Calculated properties

compound & system & functional & remark & passivation reaction energy (negative if exothermic) exchanging atoms with orthorhombic S8 and H2 molecules (Fermi level at mid-gap of Si) [eV] & passivation reaction energy (negative if exothermic) from H2S, releasing 1/2 H2 (Fermi level at mid-gap of Si) [eV] \\
\hline
a Si dangling bond (backed by three O) with added SH near the interface of SiO2 on Si(110) & 4.3 Å into the amorphous SiO2 from interface 2 & DFT (r2SCAN) & one site in one model; the site was built around H, so may be tight; a lower structure may be missing; not checked against measurements & -2.16 & -1.88 \\